LiMnIrO6 (11-20) surface in P312, No. 149, slab thickness = 10.0 Å by BEEF-vdW => net moment 0.32 μB per atom
Co4Fe4PdPt3Ni4 in C2/m, No. 12 by BEEF-vdW => net moment 1.39 μB per atom
MnFe2Ga (110) surface in Fm-3m, No. 225, slab thickness = 4.0 Å by PBEsol+SOC (remark: not the ground state; doubtful: the run may have ended in a false, metastable or unconverged electronic or spin state) => net moment 0.75 μB per atom
Mg4VO5 (001) surface in I4/m, No. 87, slab thickness = 6.4 Å by HSE (remark: not the ground state) => net moment 0.30 μB per atom
ErZn, (110) film, about 7 Å thick by r²SCAN => net moment 1.52 μB per atom
MnPd2In in Fm-3m by GGA-PBEsol => net moment 1.04 μB per atom
Ta2MoO6 in C2/m, No. 12 by DFT-LDA => net moment 0.28 μB per atom
W2Cr4GeSi in P4/mmm, No. 123 by GGA-PBEsol => net moment 0.34 μB per atom
LaY2Fe9 in R-3m, No. 166 by GGA-PBEsol => net moment 1.29 μB per atom
FePd3 in R-3m by PBEsol+SOC => net moment 0.96 μB per atom [experiment: FePd3 (Cu3Au type (L1_2), Pm-3m): saturation moment per atom 0.975 μB]
Nb2MnFe2Al in Cmcm, No. 63 by optB88-vdW => net moment 0.65 μB per atom
HoTlS2 (11-20) surface in R-3m, No. 166, slab thickness = 4.0 Å by r²SCAN (remark: not the ground state) => net moment 1.00 μB per atom
Ti4AgZn, (110) film, about 8 Å thick, with Li for the outermost Ag by r²SCAN => net moment 0.46 μB per atom
Rh2Co3Ni in P3m1, (11-20) surface, 3.9 Å film by vdW-DF-cx => net moment 1.21 μB per atom
TaNb2Co9 (0001) surface in R-3m, No. 166, slab thickness = 18.5 Å by r²SCAN => net moment 0.50 μB per atom
Mn2FeSn (110) surface in F-43m, No. 216, slab thickness = 8.4 Å by r²SCAN+rVV10 => net moment 2.54 μB per atom
FeNi4, slab cut parallel to the (100) plane, thickness ≈ 7 Å, indexed as {211} in the underlying cubic cell by r²SCAN => net moment 1.16 μB per atom
Hf2CrN3 in Immm, No. 71 by HSEsol => net moment 0.48 μB per atom
Ba3TaNbCrO9 in P3m1, No. 156 by r²SCAN+rVV10 => net moment 0.13 μB per atom
TiAu3Zn2 (110) surface in P4/mmm, No. 123, slab thickness = 4.3 Å by WC => net moment 0.23 μB per atom
YCo2Ga2 (100) surface in I4/mmm, No. 139, slab thickness = 4.0 Å by HSE (remark: doubtful) => net moment 0.53 μB per atom
Mn4GeS8, slab cut parallel to the (001) plane, thickness ≈ 14 Å, indices referred to the ordered cell by r²SCAN => net moment 0.40 μB per atom
TaCo2In (110) surface in Fm-3m, No. 225, slab thickness = 4.3 Å by r²SCAN => net moment 0.50 μB per atom
RhNiCu2 in I-4m2, No. 119 by r²SCAN => net moment 0.35 μB per atom